formula; symmetry; functional; density of states N(E) averaged over approximately E_F ± 0.2 eV [states/eV per atom]
tetragonal Sn2CSi5; P-42m; SCAN; 0.185